LaHg2 [P6/mmm]; DFT-r2SCAN; a-axis length: 5.017 Å; cell parameter along the c axis: 3.674 Å; crystallographic density D_x: 11.20 g/cm³; mean NN distance: 3.074 Å; minimum nearest-neighbour distance: 2.896 Å; vs observed: a = 4.958, c = 3.64 Å (AlB2 type)
CsNaPtAs₂ [Cmcm]; PET-OMat-S+D3(BJ) (machine-learned potential) (remark: doubtful: it relaxed to a cell whose proportions differ from the given one's by over 8%); min. optical phonon freq. at Γ (imag. as negative): 60.21 cm-1
CsRbBi₂S₄ [C2], substitutional Ge impurity at the Bi site (GeBi) (site 2 of 2), 12.5% Ge doping; DFT-HSE06; calculated largest energy gap near the Fermi level: 2.535 eV; calculated energy of the lowest unoccupied state relative to the highest occupied state: 0.000 eV
La₃Al₂Sn₂(100) surface [Immm], slab thickness = 6.6 Å; HSEsol; calculated bandgap energy: 0.00 eV
MoNbAs3 [C2/m], P substituting for As (next to 3 Mo and 1 Nb), 1 in 18; BEEF-vdW; DOS near E_F (about ±0.4 eV): 0.494 states/eV per atom
Sc₆ZrS₈ [Fm3̄m], neutral Sc vacancy defect (VSc), supercell of 30 atoms; DFT-PBEsol; DOS near E_F (about ±0.4 eV): 0.432 states/eV per atom
chalcopyrite-type zinc silicon phosphide, substitutional Ru impurity at the Si site (RuSi), 10% Ru doping; DFT-HSE06; calculated largest energy gap near the Fermi level: 1.415 eV; calculated energy of the lowest unoccupied state relative to the highest occupied state: 1.415 eV; vs observed: undoped ZnSiP2 (chalcopyrite, I-42d): band gap = 2.07 eV
SrAu₂In [R3̄m], substitutional Ge impurity at the In site (GeIn), substitution level 1/8; DFT (LDA); DOS near E_F (about ±0.4 eV): 0.459 states/eV per atom
Mn₂FeGa [P4/mmm], neutral interstitial H (Hᵢ), relative to the pure elements, supercell of 32 atoms; DFT-r2SCAN (remark: doubtful: it relaxed to a cell whose proportions differ from the given one's by over 8%); formation energy E_f: -0.33 eV
Mn₃Ge [P6₃/mmc], substitutional Sb impurity at the Ge site (SbGe), substitution level 1/6; DFT-PBEsol; a-axis length: 5.128 Å; cell parameter along the c axis: 4.136 Å; average distance from the impurity site to the 12 nearest atoms: 2.619 Å; ΔV_atom/V_atom: 2.511 %
Pb₂CdS₃(001) surface [Cmcm], slab thickness = 11.7 Å; MS1 (remark: doubtful: it includes the strain energy of another functional's geometry); surface formation energy: 0.13 J m⁻²
CaMgS₂ [Cmcm]; DFT-PBEsol; heat of formation: -1.76 eV/atom